Compound, System, Method, Remark, Energy (enthalpy) difference with respect to the AbA BcB configuration [meV per unit cell], d_int (distance between the layers' facing atomic planes) [Å], Electrostatic potential step Δφ across the slab (vacuum above minus below) [mV]
a bilayer of WSSe (Se-W-S from the bottom) on WSSe (S-W-Se from the bottom) with its upper layer shifted 1/6 of the cell's long diagonal from AbA AbA stacking, "under a vertical pressure of 8 GPa, sites lettered from the bottom, anions in capitals, AbA BcB is at 1/3", r2SCAN+rVV10, not checked against measurements, 173.73, 3.079, -22.3